DFT results

Task: estimate the r2SCAN meta-GGA result for Ru$_2$NiYC [P4/mmm, tetragonal].
Answer: shear modulus 99.9 GPa, modulus of elasticity in tension 259 GPa, Poisson's ratio ν 0.29, density 8.86 g cm⁻³, modulus of hydrostatic compression 207 GPa and A$_U$ 0.13

Q: What does r2SCAN meta-GGA give for CdBeS2 [I-42d]?
A: The energy offset between the first and second valence bands is 0.07 eV.

Q: What does r²SCAN+U+rVV10 give for Co$_2$CuCl$_6$ [C2/c, monoclinic]?
A: The energy above the convex hull is 91 meV/atom and the density is 3.09 g cm⁻³.

Q: What does HSE06 hybrid DFT give for VSe2F5 [P-1]?
A: The maximum absolute site-projected moment within V spheres is 0.75 Bohr magnetons and the maximum absolute site-projected moment within Se spheres is 0.18 Bohr magnetons.

Q: What does r2SCAN meta-GGA give for Al$_4$AuRhSr$_2$ [Amm2, orthorhombic]?
A: The ΔH$_f$ is -0.64 eV per atom.

Q: What does r2SCAN meta-GGA give for CuGaAl2 [P4/mmm]?
A: The ρ × λ (worst axis) is 8.82 ×10⁻¹⁶ Ω m².

Q: What does r2SCAN meta-GGA give for PdWHf$_2$ [P4/mmm, tetragonal]?
A: The interband part of Im ε(ω) at a photon energy of 3 eV is 14 and the interband part of Im ε(ω) at a photon energy of 5 eV is 13.

Q: What does r²SCAN+U give for FeLaRaO$_4$ [I4mm, tetragonal]?
A: The magnetic moment is 0.00 μB per atom.

Q: What does r2SCAN meta-GGA give for PaBa$_2$KO$_5$ [Immm, orthorhombic]?
A: The effective hole mass along the crystallographic c axis is 1.1 m_0, the m*$_h$,b is 2.1 m_0 and the a-axis hole effective mass is 3.4 m_0.

Task: estimate the r²SCAN+U+rVV10 result for V$_6$O$_5$F$_{19}$ [P1, triclinic].
Answer: V 3d electron count per atom (filled states) 2.7, occupied V 3d band center relative to the valence band maximum -4.54 eV, O 2p electron count per atom (filled states) 4.5, occupied O 2p band center relative to the valence band maximum -3.24 eV, F 2p electron count per atom (filled states) 5.4 and occupied F 2p band center relative to the valence band maximum -3.71 eV

Task: estimate the r2SCAN meta-GGA result for Os$_3$ZrBa$_4$O$_{12}$ [R-3m, rhombohedral].
Answer: m$_e$* 5.20 m_0

Task: estimate the r2SCAN meta-GGA result for AlIn$_3$Rh$_4$ [P4/mmm, tetragonal].
Answer: bulk modulus 181 GPa